Calculated properties

Within r2SCAN+rVV10, a neutral C atom on Si's site in clean Si(001)-(2×1) capped with a single atomic layer of As (2.36 nm² cell) is found to have a mean length of the C atom's bonds to the host (in the second atomic layer) of 2.04 Å, a mean length of the C atom's bonds to the host (in the third atomic layer (between the dimer rows)) of 2.03 Å, a mean length of the C atom's bonds to the host (in the third atomic layer (under a dimer row)) of 1.96 Å, a mean length of the C atom's bonds to the host (in the fourth atomic layer (between the dimer rows)) of 2.02 Å, a mean length of the C atom's bonds to the host (in the fourth atomic layer (under a dimer row)) of 1.98 Å and a mean length of the C atom's bonds to the host (in the sixth atomic layer) of 2.01 Å.